Simulation summary

At the DFT-LDA level, ordered Zr$_{0.5}$Ti$_{0.5}$Ge$_{0.5}$Si$_{1.5}$ [C2] shows a formation energy of -0.60 eV per atom.
According to DFT (PBE), Cs$_{3}$OCl [Pnma] has a formation energy of -1.40 eV per atom.
According to DFT (PBEsol), Ca$_{3}$Ag$_{3}$As$_{2}$P [P-62m] has a formation energy of -0.81 eV per atom.
According to SCAN, ordered Hf$_{0.75}$Zr$_{0.125}$Ti$_{0.125}$N [Fm-3m] (remark: doubtful: it includes the strain energy of another functional's geometry) has a formation energy of -1.96 eV per atom.
At the DFT (PBE) level, ZnSnO3 [C2/m] shows a formation energy of -1.52 eV per atom.
According to DFT (PBEsol), sulvanite-type Cu3TaS4 [P-43m] has a formation energy of -0.63 eV per atom.
At the r2SCAN meta-GGA level, ordered MoS$_{1.75}$Se$_{0.25}$ [Cm] (remark: doubtful: it includes the strain energy of another functional's geometry) shows a formation energy of -0.95 eV per atom.
According to DFT (PBE), InGa2AsSb2 [P3m1] has a formation energy of -0.15 eV per atom.
At the SevenNet-0 (machine-learned potential) level, MgCdZn$_{4}$O$_{6}$ [P3m1] shows a formation energy of -1.57 eV per atom.
At the DFT (PBE) level, YSc$_{4}$AlInN$_{7}$ [Cm] (remark: doubtful: it includes the strain energy of another functional's geometry) shows a formation energy of -1.39 eV per atom.
At the PET-OMAD-S (machine-learned potential) level, Hf$_{2}$ZrC$_{3}$ [P-3m1] shows a formation energy of -0.98 eV per atom.
At the PET-OMAD-S (machine-learned potential) level, In3Al2P5 [R3m] shows a formation energy of -0.33 eV per atom.